First-principles data

DFT (r2SCAN) predicts that the (101) facet of Ir3Si in I4/mcm (8.7 Å film) has an E_vac − EF of 5.12 eV.

r²SCAN+rVV10 predicts that Ir2WTi3 in P4/mmm has an E_f of -0.68 eV per atom.

DFT (PBEsol) gives Bi substituting for As (next to 6 Nb) in TaNbCAs in P-6m2 (1 in 8) a ΔE_sub of 2.30 eV.

hybrid DFT (HSE06) predicts that a neutral tellurium vacancy defect (site 2 of 7) in Zn3Hg3CdTe7 in R3m (42-atom cell) has a calculated widest DOS gap near the Fermi level EF of 0.590 eV and a calculated occupied-unoccupied gap of 0.590 eV.